Within DFT-r2SCAN, Pb$_{6}$SSe$_{5}$ in C2/m is found to have an energy of formation of -0.68 eV per atom.
Al$_{4}$AsPSb$_{2}$ in Amm2 was studied in PET-OMat-S (machine-learned potential), where its bulk modulus equals 59 GPa.
Within DFT-PBEsol, AgHfSc in Pnma is found to have a bulk modulus of 96 GPa.
Ruthenium replacing copper (RuCu) in triclinic copper tungstate in P$\bar{1}$ (1 out of 4) was studied in DFT-HSE06 (remark: not the ground state; doubtful: the cell isn't fully relaxed), where its density of states within about 0.4 eV of the Fermi level equals 0.016 states/eV per atom, its net spin moment of the cell equals 3 μB and its largest spin moment on one atom equals 0.794 μB.
The (010) surface of Hf4TiC2N3 in Immm (9.0 Å film) was studied in r2SCAN+SOC, where its density of states within about 0.2 eV of the Fermi level equals 0.234 states/eV per atom.
Cd$_{2}$HgMg$_{3}$S$_{8}$Zn$_{2}$ in C2 was studied in DFT-r2SCAN, where its energy of formation equals -1.08 eV per atom.
Within PET-OMAD-S (machine-learned potential), Sb substituting for W (site 3 of 3) in TaW3S4Se4 in Pm (1 in 6) (remark: doubtful: it includes the strain energy of another functional's geometry) is found to have a substitution energy of 4.63 eV.
Within optB88-vdW, BiRh$_{4}$Sn$_{3}$Sr$_{2}$ in P$\bar{4}$m2 is found to have a density of states within about 0.4 eV of the Fermi level of 0.609 states/eV per atom.
Within DFT-HSE06, a neutral vacant iron site (VFe) (site 2 of 2) in FeKSSe in P2 (48-atom supercell) is found to have a theoretical widest gap near the Fermi level of 1.254 eV, a theoretical gap between filled and empty levels of 0.369 eV, a net spin moment of the cell of 4 μB and a largest spin moment on one atom of 3.665 μB.
Within DFT-r2SCAN, a freestanding sheet of F$_{2}$O$_{6}$P$_{2}$Zr is found to have an electron affinity of 3.43 eV.
A neutral antimony antisite on the bismuth site (SbBi) in BiIrSb in P$\bar{1}$ (36-atom supercell) was studied in DFT-HSE06, where its theoretical widest gap near the Fermi level equals 0.378 eV and its theoretical gap between filled and empty levels equals 0.378 eV.
Within HISS, Ga$_{5}$RhZr$_{3}$(10$\bar{1}$0) in P$\bar{6}$2m (5.7 Å slab) is found to have a density of states within about 0.2 eV of the Fermi level of 0.475 states/eV per atom.